Computed values

Task: estimate the rev-vdW-DF2 result for Ba4 O3 (space group R-3m, No. 166).
Answer: density 5.51 g/cm³, energy above competing phases 46 meV/atom and states at Fermi level 0.43 per eV per atom

Q: What does r²SCAN give for N1 Ta1 W1 (space group P4/nmm, No. 129)?
A: The density is 16.88 g/cm³, the energy above competing phases is 78 meV/atom, the cohesive energy is 7.73 eV/atom and the states at Fermi level is 0.22 per eV per atom.

Task: estimate the r²SCAN+U result for Cu1 O2 Rb3 (space group P41212, No. 92).
Answer: density 4.17 g/cm³ and energy above competing phases 8 meV/atom

Q: What does r²SCAN give for Ac1 Al2 Cd2 (space group I4/mmm, No. 139)?
A: The density is 6.93 g/cm³, the energy above competing phases is -29 meV/atom, the cohesive energy is 2.95 eV/atom and the states at Fermi level is 0.28 per eV per atom.

Q: What does r²SCAN+rVV10 give for Li1 S2 Sc1 (space group P3m1, No. 156)?
A: The density is 2.49 g/cm³, the energy above competing phases is 43 meV/atom and the cohesive energy is 5.00 eV/atom.

Task: estimate the r²SCAN result for F6 Ga2 Li1 (space group P42/mnm, No. 136).
Answer: density 4.22 g/cm³, energy above competing phases 211 meV/atom, cohesive energy 4.05 eV/atom and states at Fermi level 0.13 per eV per atom

Task: estimate the r²SCAN result for Ca1 Co2 O4 (space group P-6, No. 174) (spin-unpolarized).
Answer: density 5.62 g/cm³ and cohesive energy 5.08 eV/atom

Q: What does r²SCAN give for ordered ZnTe0.5S0.5 (space group I-42d, No. 122)?
A: The density is 5.09 g/cm³, the energy above competing phases is 39 meV/atom and the cohesive energy is 2.78 eV/atom.